HSE06 gives TiNbC (P-3m1) (2 + 2 superlattice) a computed E<sub>g</sub> of 0.00 eV.
PBEsol gives Nb<sub>5</sub>RuSiGe (P-4m2) (2 + 2 superlattice) a compression modulus of 212 GPa.
HSE06 gives t-ZrO<sub>2</sub> a cell parameter a of 3.591 Å, a unit-cell edge length c of 5.198 Å, a volumetric mass density of 6.106 g/cm^3, a mean nearest-neighbour (NN) spacing of 2.073 Å and an average bond length from Zr to its 4 closest atoms of 2.073 Å. When it is measured, a = 5.11 Å (tetragonal, face-centred fluorite-type cell) and the density is 6.1 g/cm³ (tetragonal, theoretical density).
r2SCAN gives CsRbH<sub>2</sub>Te<sub>2</sub> (Pm) (1 + 1 superlattice) an atomic volume of 37.9 Å³/atom.